First-principles data

[r²SCAN] 4H-zinc sulfide, Be-for-Zn substitution (site 1 of 2), site fraction 1/16: substitution energy = -0.25 eV
[r²SCAN] Pd8AuZn2 (Immm), Ni substituting for Zn, 1 in 6 (remark: doubtful): substitution energy = 1.61 eV
[MACE-MPA-0 (machine-learned potential)] Y₂Ir₃Rh (#166), Ru-for-Rh substitution, site fraction 1/4: substitution energy = 0.61 eV
[HSE] A15 Cr₃Rh, Ru-for-Rh substitution, site fraction 1/8 (remark: doubtful: the cells may be in different spin or electronic states, so their differences needn't come from the stated change): substitution energy = -0.19 eV
[r²SCAN+SOC] Hf₆NiSi₂ (#189), Al-for-Si substitution, site fraction 1/6 (remark: doubtful: it includes the strain energy of another functional's geometry): substitution energy = 1.00 eV
[r²SCAN+rVV10] Sc₂PbZrO₆ (#31), F-for-O substitution (site 1 of 4), site fraction 1/24 (remark: doubtful: it includes the strain energy of another functional's geometry): substitution energy = 1.10 eV
[MACE-MPA-0 (machine-learned potential)] CaAg₃Ga₂ (#191), Si-for-Ga substitution, site fraction 1/12: substitution energy = 0.53 eV
[r²SCAN] Ta3Nb5P8 (P1), Si substituting for P (site 1 of 5), 1 in 16: substitution energy = 1.75 eV